Calculated properties

r²SCAN run on La on Hf's site near the interface of monoclinic HfO2(001) on amorphous SiO2, 0.9 Å into monoclinic HfO2 from interface 2, site bonded to 7 O (remark: one site in one model; a metastable level in HSE06; the same calculation in HSE06 missed its lab check) finished: trap level E_t(0/-1) above E_V of monoclinic HfO2 = 0.81 eV